First-principles data

DFT-r2SCAN gives ZrTi₃C₂ (P-3m1) (remark: the magnetic order is undecided) a net magnetic moment of 0.07 μB per atom. r2SCAN+rVV10 predicts that Sc₅GeTe₄ (R-3m) has a net magnetic moment of 0.00 μB per atom. DFT-PBEsol gives LiCrTi₂N₄ (Imma) a net magnetic moment of 0.00 μB per atom. r2SCAN+rVV10 gives InNb₆Te₃Se₅ (P-6) a net magnetic moment of 0.00 μB per atom. DFT-r2SCAN gives VW₂MnB₄ (Pmm2) a net magnetic moment of 0.34 μB per atom. r2SCAN+rVV10 predicts that K₂ZnGeTe₄ (I-42m) has a net magnetic moment of 0.00 μB per atom. HSE06+D3 gives AgScS₂ (R3m) a net magnetic moment of 0.00 μB per atom. DFT-PBEsol gives La₁₁Au₁₂Bi₁₆As (P1) a net magnetic moment of 0.00 μB per atom. DFT-HSE06 predicts that Na₂MoO₄ (Fddd) has a net magnetic moment of 0.00 μB per atom. DFT-r2SCAN gives CaBi2S2F4 (I4/mmm) a net magnetic moment of 0.00 μB per atom. DFT-r2SCAN predicts that NaLuCl4 (Pbcn) has a net magnetic moment of 0.00 μB per atom. DFT-PBEsol gives In2W3O12 (Pbcn) a net magnetic moment of 0.00 μB per atom.